First-principles data

crystal  space group  method  remark  result
Al₂Zn₂Se₃Te₂  No. 164  rVV10  without LO-TO splitting  highest-frequency Γ mode without LO–TO splitting 430 1/cm
NiYP₂  No. 119  LDA  -  density of electronic states g(E) within roughly 0.2 eV on either side of the Fermi level 0.308 states/eV per atom; mean Fermi velocity ⟨vF⟩ 6.118 10⁵ m/s
ordered Cs₀.₅K₀.₅HI₂  No. 97  r²SCAN  without LO-TO splitting  highest-frequency Γ mode without LO–TO splitting 756 1/cm
BiInY₂O₇  No. 40  r²SCAN  -  lattice parameter along the a axis 7.622 Å; lattice parameter b 10.53 Å; c-axis lattice parameter 7.383 Å; ρ_calc 6.876 g/cm3; nearest-neighbor distance averaged over all atoms 2.127 Å